DFT results

Task: estimate the r²SCAN+rVV10 result for an interstitial Co atom (Co$_{\mathrm{i}}$) in stibnite (antimony trisulfide) (remark: this charge state isn't settled).
Answer: distance from the Co atom to its nearest neighbour, S (charge +3) 2.36 Å